Q: What does r2SCAN with semicore states give for an O atom (bonded to 2 In and 1 Zn at 2.01 to 2.14 Å) in amorphous In-Ga-Zn oxide (In:Ga:Zn = 3:1:2) (defect-free, quenched sample 7) (remark: such values missed their lab check; a learned potential made the glass; the sign means little, as η is near 1)?
A: The electric quadrupole coupling constant C_Q of the O-17 nucleus is 3.16 MHz.

Task: estimate the DFT-r2SCAN result for a Zn atom (bonded to 4 O; 2.62 Å from the defect) at interstitial H (charge -1; as H on metal; nearest metals Ga at 1.5 Å, Zn at 2.6 Å, Ga at 3.0 Å, Ga at 3.0 Å and Ga at 3.1 Å) in amorphous In-Ga-Zn-O (In:Ga:Zn = 1:3:2) (remark: not checked against measurements; a learned potential made the glass; usually not the lowest form at this charge; without the cell's charged background, about 0.2 eV higher per unit of positive charge; with the core hole its sign may differ).
Answer: initial-state contribution to the Zn 1s binding energy shift from the average over Zn atoms in the defect-free film 0.29 eV and change in the atom's initial-state Zn 1s binding energy on introducing the defect -0.04 eV

Q: What does r2SCAN+rVV10 give for layered hexagonal phase of GaN with a lanthanum cation fraction of 33.3%, constrained to stay flat (relaxed lattice parameters and positions (zero stress), one Ga32La16N48 SQS, no configurational averaging)?
A: The Ga effective coordination number is 3.5, the average bond length lav of Ga is 1.951 angstrom, the La effective coordination number is 4.2, the average bond length lav of La is 2.394 angstrom, the N effective coordination number is 2.7 and the average bond length lav of N is 1.975 angstrom.

Task: estimate the r2SCAN-D4//ωB97X-D3(BJ) result for electron-impact cracking of MoHF2 gas to MoF2⁺ + H + 2e⁻ (remark: not checked against measurements).
Answer: thermochemical threshold Eth(0 K) 11.54 eV

Q: What does non-spin-polarized r2SCAN+rVV10//rev-vdW-DF2 give for MoO2(CH3)Cl(a) → MoO2Cl(a) + CH3(a) on the molybdenum (110) surface (remark: the same calculation in rev-vdW-DF2 missed its lab check; these minima needn't be the lowest)?
A: The forward Eb with the local minimum just ahead of the TS on the path as initial state is 0.286 eV and the activation energy for the back reaction from the local minimum just after the saddle point is 0.019 eV.

Task: estimate the r2SCAN + transition-state theory with r2SCAN vibrations result for the Ni adatom on Ni/Si-terminated MnP-type NiSi(010) (ideal cut) (remark: this method missed its lab check on pure metals' adatoms; its lowest form is Si vacancy plus Si on Ni's site plus 2 × Ni adatom; this ideal face wouldn't be stable in equilibrium).
Answer: log10 of the defect diffusivity perpendicular to [100] in cm²/s at 300 °C -13.4

Q: What does DFT-HSE06 give for hexagonal wurtzite ZnO with 4.17% anion-site S doping (Zn48O46S2 cell at its equilibrium lattice parameters) (remark: not checked against measurements)?
A: The a lattice parameter is 3.272 angstrom and the unit-cell dimension along the c axis is 5.260 angstrom.

Task: estimate the scalar-relativistic r2SCAN result for an isolated neutral Ge–Lu atom pair (lowest-energy state found, classical scattering from the repulsive branch, Ge incident on Lu at rest, as a function of laboratory energy) (remark: not checked against measurements).
Answer: nuclear stopping cross-section εn at an incident energy of 142 eV 266 eV Å², nuclear stopping cross-section εn at an incident energy of 425 eV 509 eV Å², nuclear stopping cross-section εn at an incident energy of 1415 eV 963 eV Å² and nuclear stopping cross-section εn at an incident energy of 4245 eV 1620 eV Å²